Within transition-state theory on r²SCAN+rVV10, one Al atom adsorbed on Si(111) with each topmost Si atom capped by a single H (remark: this method missed its lab check on barriers; the adatom is only metastable, as it can react with the surface; may depend on the cell and k-mesh; only a scale, as the barrier is under 3 kT) is found to have a Γ_hop per path in the easiest direction at 25 °C of 2.8e+11 s⁻¹, a Γ_hop per path in the easiest direction at 100 °C of 4.3e+11 s⁻¹, a Γ_hop per path in the easiest direction at 250 °C of 6.8e+11 s⁻¹ and a Γ_hop per path in the easiest direction at 400 °C of 8.9e+11 s⁻¹. an isolated Rh adatom on one pseudomorphic Rh layer grown on Cu(111) was studied in transition-state theory on r²SCAN+rVV10 (remark: not checked against measurements; the slab's magnetism may be an artefact; the added element's arrangement is assumed; the prefactor is assumed, and may be tenfold off; only a scale, as the barrier is under 3 kT), where its Γ_hop per path in the easiest direction at 100 °C equals 4.2e+11 s⁻¹, its Γ_hop per path in the easiest direction at 250 °C equals 1.4e+12 s⁻¹ and its Γ_hop per path in the easiest direction at 400 °C equals 2.8e+12 s⁻¹.